Within DFT-r2SCAN, Ta<sub>2</sub>Zn<sub>2</sub>LiF<sub>15</sub> [R-3c] is found to have a net moment of 0.00 μB per atom.
YCsSeS [P2<sub>1</sub>/m] was studied in DFT-r2SCAN, where its net moment equals 0.00 μB per atom.
Within r²SCAN+rVV10, CdZn3 [P63/mmc] is found to have a net moment of 0.00 μB per atom.
Cr<sub>2</sub>Sr<sub>5</sub>N<sub>6</sub> [C2/c] was studied in DFT-r2SCAN, where its net moment equals 0.00 μB per atom.
Within DFT-r2SCAN, GaCoFe<sub>14</sub> [Cmmm] is found to have a net moment of 2.40 μB per atom.
Within r²SCAN+rVV10, AuSr<sub>16</sub>Tl<sub>15</sub>Br<sub>32</sub>Cl<sub>16</sub> [Cmm2] is found to have a net moment of 0.00 μB per atom.
GaO<sub>2</sub>H<sub>2</sub>F [P-1] was studied in vdW-DF3-opt2, where its net moment equals 0.00 μB per atom.
Within DFT-r2SCAN, Pt<sub>4</sub>Ir<sub>2</sub>Rh<sub>2</sub>P<sub>3</sub> [I4<sub>1</sub>md] is found to have a net moment of 0.00 μB per atom.
Ce<sub>2</sub>BaO<sub>4</sub> [Pnma] was studied in DFT-r2SCAN (remark: the magnetic order is undecided), where its net moment equals 0.29 μB per atom.
Within DFT-PBEsol, Na<sub>7</sub>O<sub>6</sub>P [Pna2<sub>1</sub>] is found to have a net moment of 0.00 μB per atom.
Within HSEsol, TiTl<sub>2</sub>O<sub>3</sub> [Cmc2<sub>1</sub>] is found to have a net moment of 0.00 μB per atom.
Zn2Ga3AlO8 [R-3m] was studied in DFT-r2SCAN, where its net moment equals 0.00 μB per atom.
Within DFT-r2SCAN, TlInSe2 [R-3m] is found to have a net moment of 0.00 μB per atom.
Th<sub>4</sub>Ge<sub>3</sub>Bi [Cmcm] was studied in r²SCAN+rVV10, where its net moment equals 0.00 μB per atom.
Within r²SCAN+rVV10, Mg<sub>3</sub>MnB<sub>8</sub>F<sub>32</sub> [C2/m] (remark: the magnetic order is undecided) is found to have a net moment of 0.11 μB per atom.
IrYSi [P2<sub>1</sub>3] was studied in DFT-r2SCAN, where its net moment equals 0.00 μB per atom.
Within DFT-r2SCAN, CuNi<sub>2</sub>Ti [P6<sub>3</sub>/mmc] is found to have a net moment of 0.10 μB per atom.
Within r²SCAN+rVV10, Ir<sub>3</sub>ThKGe<sub>3</sub> [P4/nmm] is found to have a net moment of 0.00 μB per atom.
AlTa<sub>2</sub>Hf<sub>2</sub>C<sub>3</sub> [P6<sub>3</sub>/mmc] was studied in DFT-r2SCAN, where its net moment equals 0.00 μB per atom.
Within DFT-r2SCAN, ZnRu<sub>2</sub>Te [Fm-3m] is found to have a net moment of 0.00 μB per atom.
Ta<sub>8</sub>ZrGd<sub>7</sub>O<sub>32</sub> [C2] was studied in DFT-r2SCAN (remark: the magnetic order is undecided), where its net moment equals 0.42 μB per atom.
PdBa<sub>2</sub>GeSi<sub>2</sub> [Fmmm] was studied in r²SCAN+rVV10, where its net moment equals 0.00 μB per atom.
Within DFT-r2SCAN, MoWMg<sub>2</sub>N<sub>4</sub> [Pm] is found to have a net moment of 0.00 μB per atom.
CrCaB<sub>4</sub> [Cmmm] was studied in DFT-r2SCAN, where its net moment equals 0.00 μB per atom.
Ti6Re2Os3Hg5 [P4/mmm] was studied in r²SCAN+rVV10, where its net moment equals 0.00 μB per atom.
Ga<sub>2</sub>Co<sub>5</sub>As<sub>2</sub> [R-3m] was studied in DFT-r2SCAN, where its net moment equals 0.82 μB per atom.
Within DFT-r2SCAN, Ir<sub>2</sub>NaSi<sub>2</sub> [I4/mmm] is found to have a net moment of 0.00 μB per atom.
CdRu<sub>2</sub>Cr<sub>3</sub>Ge [P4/nmm] was studied in DFT-r2SCAN, where its net moment equals 0.14 μB per atom.
Lu<sub>2</sub>SeS<sub>2</sub> [Fddd] was studied in r²SCAN+rVV10, where its net moment equals 0.00 μB per atom.
Al<sub>2</sub>PrN<sub>3</sub> [Cmc2<sub>1</sub>] was studied in DFT-r2SCAN (remark: 4f moments left out), where its net moment equals 0.00 μB per atom.
Within r²SCAN+U+rVV10, Co<sub>3</sub>CuSi<sub>4</sub>O<sub>10</sub>Cl<sub>3</sub> [Cm] (remark: the magnetic order is undecided) is found to have a net moment of 0.43 μB per atom.
La<sub>3</sub>NTe<sub>3</sub> [Pnma] was studied in r²SCAN+rVV10, where its net moment equals 0.00 μB per atom.